We ran r2SCAN+D3(BJ) on a freestanding sheet of monoclinic TiSn<sub>2</sub>Se<sub>6</sub> in C2/m (1 ML) and found that its ⟨d<sub>NN</sub>⟩ is 2.635 angstrom, its thickness between the outermost atoms is 3.167 angstrom, its cell length a is 3.734 angstrom and its b is 19.61 angstrom. When monoclinic TiMnS<sub>4</sub> in C2/m is calculated with r²SCAN, the average DOS within approximately ±0.4 eV of the Fermi level is 0.168 states/eV per atom, the electron spin polarization in an energy window around E<sub>F</sub> is 37.02 % and the largest single-site spin moment (m<sub>max</sub>) is 3.050 μ_B. We ran HSE06 on the neutral Se vacancy (V<sub>Se</sub>) (site 1 of 2) in monoclinic CaMg<sub>5</sub>Se<sub>6</sub> in C2/m (36-site supercell, all Δμ = 0 relative to the elemental phases) (remark: doubtful: it includes the strain energy of another functional's geometry) and found that its ΔE<sub>f</sub> is 4.4 eV. We ran r²SCAN on the neutral Y self-interstitial (Y<sub>i</sub>) in hexagonal CaYPd<sub>6</sub> in P-6m2 (24-site supercell, all Δμ = 0 relative to the elemental phases) (remark: doubtful: the cell, or its vacuum, may be too small for this result) and found that its ΔE<sub>f</sub> is 1.8 eV. When CaPS3 in P21/c is calculated with MS2, the computed maximum gap around the Fermi energy is 3.755 eV and the computed energy separation between the highest filled and lowest empty states is 3.755 eV. When the neutral S vacancy (V<sub>S</sub>) (site 4 of 7) in monoclinic Mo<sub>3</sub>Re<sub>2</sub>S<sub>7</sub>Te<sub>3</sub> in Cm (30-site supercell, all Δμ = 0 relative to the elemental phases) is calculated with r²SCAN (remark: doubtful: it includes the strain energy of another functional's geometry), the ΔE<sub>f</sub> is 2.1 eV. We ran HISS on Pt incorporated on the Al sublattice (Pt<sub>Al</sub>) in L21 TiCu<sub>2</sub>Al (sublattice concentration 1/8) and found that its average DOS within approximately ±0.4 eV of the Fermi level is 0.276 states/eV per atom. When a tetragonal Sr<sub>8</sub>Ca(001) slab in I4/mmm (8.8 Å thick film) is calculated with HSE06, the computed band-gap energy is 0.0 eV. When a tetragonal Zn<sub>5</sub>S<sub>4</sub>Te(100) slab in I-4 (4.3 Å thick film) is calculated with HSE06, the computed minimum direct band gap is 3.029 eV. We ran optB88-vdW on Ta2VRu5 in Pbam and found that its computed band-gap energy is 0.0 eV. When monoclinic Mg<sub>3</sub>Zn<sub>5</sub>O<sub>8</sub> in Pm is calculated with rigid-ion Morse (force field), the volume per atom is 12 Å³ per atom. When a freestanding sheet of monoclinic Sc<sub>2</sub>Sb<sub>2</sub>Se<sub>3</sub>Te<sub>3</sub> in Cm (layer count 2) is calculated with HSEsol+SOC (remark: doubtful), the ionization potential is 4.2 eV.